First-principles data

- F2 adsorbed on bare Ru(0001), coverage 0.99 per nm², reacted: split into 2 × F (on Ru), 1 F-F bond opened: r²SCAN+rVV10 shortest F_ads–Ru_surf bond distance 2.20 Å
- SF4 on the bare RuAl(110) surface, coverage 1.00 per nm², intact: r²SCAN+rVV10 (remark: at best metastable, as a reacted form is lower in r2SCAN+rVV10) shortest F_ads–Ru_surf bond distance 2.51 Å, maximum change in S–F bond length upon adsorption 0.058 Å
- HF on the bare RuO2(110) surface, coverage 0.85 per nm², reacted: split into F (on Ru) and H (on O), 1 F-H bond opened: RPBE (remark: the slab's magnetism is unchecked) shortest F_ads–Ru_surf bond distance 1.95 Å